Within rev-vdW-DF2, H2 adsorbed on Ru(0001) precovered with 1.3 chd per nm² (1.59 nm² cell, chd: 1,3-cyclohexadiene) (remark: the search may have missed a lower arrangement of the layer) is found to have a shortest bond from adsorbate H to surface Ru of 1.72 Å and a H-H bond length within the adsorbate of 0.94 Å.